r2SCAN+rVV10 predicts that Mo3VSe3Te5 (space group P3m1) (at 6 GPa) has an average volume per atom of 21.4 Å³ per atom.